DFT results

HSE06 run on diamond cubic Si (Fd-3m), Sb on Si's site next to Se on Si's site, in its lowest form at each charge (remark: the pair may not be bound) finished: hydrostatic strain-induced shift in formation energy for charge state q = +2 at ΔV/V = +1.5%, with EF at the valence band maximum = -165 meV
HSE06 run on hafnon (HfSiO₄), N_O–Si_Hf, most favourable atomic arrangement for each defect charge (remark: the supercell may bias an open shell's anisotropy; it may have changed its form; a charge isn't stable at this strain; not checked against measurements) finished: change in defect formation energy at +1.5% volumetric strain under hydrostatic deformation, charge state 0 = 141 meV, ΔE_form (+2% biaxial strain, (001) plane, q = 0) = 518 meV